Calculated properties

hybrid DFT (HSE06) run on monoclinic K3PaV2Se6 (space group No. 12) finished: theoretical energy band gap = 2.25 eV
DFT (r2SCAN) run on monoclinic Li2ReH9 (space group No. 8) finished: theoretical energy band gap = 5.03 eV
hybrid DFT (HSE06) run on tetragonal InSnBi (space group No. 107) finished: theoretical energy band gap = 0.00 eV
hybrid DFT (HSE06) run on monoclinic Rb2PbHg2Se4 (space group No. 12) finished: theoretical energy band gap = 1.50 eV
DFT (r2SCAN) run on orthorhombic Mo2OsB2 (space group No. 58) finished: theoretical energy band gap = 0.00 eV
hybrid DFT (HSE06) run on Cs2U3O8(TeO3)2 (space group P-1) finished: theoretical energy band gap = 3.95 eV
hybrid DFT (HSE06) run on orthorhombic Rb3IO5 (space group No. 63) finished: theoretical energy band gap = 3.91 eV
hybrid DFT (HSE06) run on Na2U(PO4)2 (space group P-3) finished: theoretical energy band gap = 3.59 eV
hybrid DFT (HSE06) run on orthorhombic Au8ZnIn2 (space group No. 71) finished: theoretical energy band gap = 0.00 eV
hybrid DFT (HSE06) run on FrAm2F8 (space group C2/m) finished: theoretical energy band gap = 0.12 eV
DFT (r2SCAN) run on tetragonal Sc5GaAl2 (space group No. 140) finished: theoretical energy band gap = 0.00 eV
hybrid DFT (HSE06) run on trigonal Pa3TeBr7 (space group No. 156) finished: theoretical energy band gap = 0.64 eV
DFT (r2SCAN) run on monoclinic K2U2O7 (space group No. 14) finished: theoretical energy band gap = 2.06 eV
hybrid DFT (HSE06) run on tetragonal SrPaNb2O8 (space group No. 82) finished: theoretical energy band gap = 2.29 eV
hybrid DFT (HSE06) run on triclinic PbVF7 (space group No. 2) finished: theoretical energy band gap = 3.13 eV
hybrid DFT (HSE06) run on trigonal RaSr2Se3 (space group No. 164) finished: theoretical energy band gap = 2.93 eV